ScFe₂BP [I4mm]
functional: r²SCAN
saturation magnetic polarisation Js: 0.92 T
electron spin polarisation at εF: 23 %

Ca₂Pd₆Sb [C2/m]
functional: r²SCAN
plasma frequency: 4.03 eV
square root of the mean-square Fermi velocity: 5.20 ×10⁵ m/s
ρ0λ product: 16.9 ×10⁻¹⁶ Ω m²
minimum plasma frequency: 3.56 eV
max. plasma freq.: 4.63 eV
ρ0λ along the best axis: 13.3 ×10⁻¹⁶ Ω m²